| Crystal | Case | Functional | Remark | Result |
|---|---|---|---|---|
| clean Mo(110) | reaction C5H14NSi* → CH2* + C4H12NSi* at a full inhibitor layer of (dimethylamino)trimethylsilane (bound by SiMe3(NMe2) → SiC5H14N* + ½ H2; 2.0 per nm²), cell footprint 1.54 nm² | optB88-vdW//r²SCAN+rVV10 | r2SCAN+rVV10 missed its lab check on layers' densities and losses; the products may lie far above their lowest places | ΔE_rxn to the adsorbed products -0.13 eV |
| clean Ru(0001) | reaction CCTBA → CCTBA* (between the inhibitors; CCTBA = dicobalt hexacarbonyl tert-butylacetylene) at a full inhibitor layer of (dimethylamino)trimethylsilane (bound by SiMe3(NMe2) → SiC5H14N* + ½ H2; 1.9 per nm²), cell footprint 1.57 nm² | optB88-vdW//r²SCAN+rVV10 | not checked against measurements; other bonds change too; the inhibitors move aside, over an unknown barrier | reaction energy before product desorption, relative to the separated reactants -3.16 eV |
| amorphous HfO2 with 6.7 F per nm² | reaction F* + Hf(NEtMe)4 → NEtMe* + HfF(NEtMe)3 (Hf(NEtMe)4 = tetrakis(ethylmethylamido)hafnium), 1.19 nm² cell | rev-vdW-DF2//r²SCAN+rVV10 | not checked against measurements; one patch of a glass that a learned potential made; the slab has a lower form | reaction energy before product desorption, relative to the separated reactants -1.91 eV; overall reaction energy, separated reactants to separated products -0.29 eV; byproduct desorption energy, E_des 1.61 eV |
| OH-terminated a-MoO3 (4.1 OH/nm²) as a model for molybdenum native oxide | reaction Ru(EtCp)2 → C14H17Ru* + H* (by C-H scission; Ru(EtCp)2 = bis(ethylcyclopentadienyl)ruthenium) at a full inhibitor layer of aniline (bound by aniline + OH* → C6H6N* + H2O; 2.7 per nm²), cell footprint 1.46 nm² | r²SCAN+rVV10 | not checked against measurements; one patch of a glass that a learned potential made | reaction energy before product desorption, relative to the separated reactants -0.67 eV |
| pristine (100) surface of TiN | reaction C5H9O2* → C5H9O* + O* at a full inhibitor layer of pivalic acid (bound by tBuCOOH → C5H9O2* + ½ H2; 3.9 per nm²), cell footprint 1.78 nm² | r²SCAN+rVV10 | this method missed its lab check on layers' densities and losses; the products may lie far above their lowest places | ΔE_rxn to the adsorbed products 1.86 eV |
| clean W(110) | reaction C4H11OSi* → CH3* + C3H8OSi* at a full inhibitor layer of methoxytrimethylsilane (bound by SiMe3(OMe) → SiC4H11O* + ½ H2; 2.7 per nm²), cell footprint 1.48 nm² | r²SCAN+rVV10 | this method missed its lab check on layers' densities and losses; other bonds change too; some of the layer's molecules broke further as it was packed; the products may lie far above their lowest places | ΔE_rxn to the adsorbed products -1.74 eV |
| hydroxylated monoclinic ZrO2(-111) with 4.5 bridging OH nm⁻² | reaction O-H* + Ru(C6H6)(chd) → O-Ru(chd)(C6H6·H)* (Ru(C6H6)(chd) = (benzene)(1,3-cyclohexadiene)ruthenium), cell footprint 1.33 nm² | ωB97M-V//r²SCAN+rVV10 | not checked against measurements | ΔE, separated reactants → adsorbed products, annealed surface 0.44 eV |
| wurtzite CoO(0001) with 5.7 bridging OH per nm² (a model of cobalt's native oxide), carrying the product of Ru(dmbd)(CO)3 → Ru(dmbd)(CO)2* + CO | reaction Ru(dmbd)(CO)2* + H2 → Ru(dmbd)(CO)2(H2) (which leaves the surface), 1.40 nm² cell | optB88-vdW//r²SCAN+rVV10 | not checked against measurements; other bonds change too; this method nearly closes the oxide's gap | reaction energy before product desorption, relative to the separated reactants 0.36 eV; overall reaction energy, separated reactants to separated products 1.60 eV; byproduct desorption energy, E_des 1.24 eV |
| bare Cu(110) | reaction [C6H5N]H* + Hf(NMe2)4 → [C6H5N]Hf(NMe2)3* + HNMe2 (Hf(NMe2)4 = tetrakis(dimethylamido)hafnium) at a full inhibitor layer of aniline (bound by aniline → C6H6N* + ½ H2; 3.7 per nm²), 1.08 nm² cell | r²SCAN+rVV10 | not checked against measurements | reaction energy before product desorption, relative to the separated reactants 0.32 eV |
| dried amorphous SiO2, with strained, exposed Si and 1.4 free OH per nm² | reaction Ru(EtCp)2 → RuC14H17* + H* (Ru(EtCp)2 = bis(ethylcyclopentadienyl)ruthenium) at a full inhibitor layer of butanethiol (bound by BuSH → C4H9S* + H*; 0.7 per nm²), 1.45 nm² cell | r²SCAN+rVV10 | not checked against measurements; one patch of a glass that a learned potential made; the slab has a lower form | reaction energy before product desorption, relative to the separated reactants 0.00 eV |
| ZnO(0001) (wurtzite, hydroxylated, bridging OH 5.6/nm²) | reaction O-H* + HfCl4 → O-HfCl3* + HCl at a full inhibitor layer of (dimethylamino)trimethylsilane (bound by SiMe3(NMe2) + H* → SiC3H9* + C2H7N; 2.8 per nm²), cell footprint 1.44 nm² | HSE06-D3(BJ)//r²SCAN+rVV10 | not checked against measurements; a surface atom is drawn up, over an unknown barrier; other bonds change too; the polar slab has an unscreened field | overall reaction energy, separated reactants to separated products -1.12 eV |
| bare c-TaN(100) (distorted) | reaction RuCpEt(CO)2 → RuC9H10O2* (in which its C bonds to the surface's N; RuCpEt(CO)2 = dicarbonyl(cyclopentadienyl)(ethyl)ruthenium), cell footprint 1.54 nm² | rev-vdW-DF2//r²SCAN+rVV10 | not checked against measurements; a structure isn't fully relaxed; its electronic state is in doubt; the ideal slab's distortion is peculiar to this cell | ΔE, separated reactants → adsorbed products, annealed surface -2.37 eV |
| (0001)-oriented β-Si3N4 surface exposing 6.0 Si-H sites/nm² and 6.0 NH sites/nm² | reaction Ru(dmbd)(CO)3 → Ru(dmbd)(CO)2* + CO (Ru(dmbd)(CO)3 = tricarbonyl(2,3-dimethylbutadiene)ruthenium), cell footprint 1.50 nm² | optB88-vdW//r²SCAN+rVV10 | not checked against measurements | reaction energy before product desorption, relative to the separated reactants 1.14 eV; overall reaction energy, separated reactants to separated products 1.33 eV; byproduct desorption energy, E_des 0.19 eV |
| disordered RuO2 layer on Ru(0001), with 3.8 OH per nm² (a model of ruthenium's native oxide) | reaction Ru(EtCp)2 → C14H17Ru* + H* (by C-H scission; Ru(EtCp)2 = bis(ethylcyclopentadienyl)ruthenium) at a full inhibitor layer of butylphosphonic acid (bound by BuPO3H2 + OH* → PC4H10O3* + H2O; 3.8 per nm²), less one molecule per cell,, cell footprint 1.57 nm² | optB88-vdW//r²SCAN+rVV10 | not checked against measurements; its electronic state is in doubt; one patch of a glass that a learned potential made; the reference layer relaxed to a lower form | reaction energy before product desorption, relative to the separated reactants 0.71 eV |
| amorphous Al2O3 with 7.2 OH per nm² | reaction [C6H6N]* + WOCl4 → Cl* + [C6H6N]WOCl3 at a full inhibitor layer of aniline (bound by aniline + OH* → C6H6N* + H2O; 4.5 per nm²), less one molecule per cell,, 1.11 nm² cell | rev-vdW-DF2//r²SCAN+rVV10 | not checked against measurements; one patch of a glass that a learned potential made; the slab has a lower form | overall reaction energy, separated reactants to separated products -0.41 eV |